Computed values

Calculations on an In atom (with a share of the trapped electrons; neighbours O at 2.06, 2.18 and 2.19 Å; nearest metal Zn at 2.63 Å; 1.86 Å from the defect) at an O vacancy (charge 0; the missing O was bonded to 1 In and 3 Zn; nearest metals Zn at 1.8 Å, In at 1.9 Å, Zn at 2.3 Å and Zn at 2.7 Å) in InGaZnO4 (amorphous, low density, 5.24 g/cm³) with HSE06 ΔSCF on r2SCAN geometries (remark: not checked against measurements; a learned potential made the glass) yield an EB(In 3d) − ⟨EB(In 3d, defect-free film)⟩ of -0.57 eV.